Calculated properties

Within SevenNet-0 (machine-learned potential), Al2PAs (space group I-42d, tetragonal) is found to have a volume per atom of 22.1 Å3/atom. FeMn2Si2 (space group Immm) was studied in SevenNet-0 (machine-learned potential) (remark: doubtful: it relaxed to a cell whose proportions differ from the given one's by over 8%; without LO-TO splitting), where its highest optical phonon frequency at Γ equals 502 cm⁻¹.